Simulation summary

rhombohedral MgY2SnO6 (#148) | LDA | c13 56.23 GPa | c33 138.2 GPa | c44 61.37 GPa | polycrystalline Poisson's ratio ν (Hill average) 0.263 | longitudinal acoustic velocity (polycrystalline average) 5.952 km/s | speed of sound (shear waves, polycrystal) 3.374 km/s
orthorhombic V5Pt (#65), on the lattice of Ta5Pt | r2SCAN (remark: doubtful) | electronic density of states near the Fermi level (within about 0.2 eV) 1.188 states/eV per atom | spin polarisation near the Fermi level -53.86 % | maximum spin magnetic moment on a single atom 2.144 μB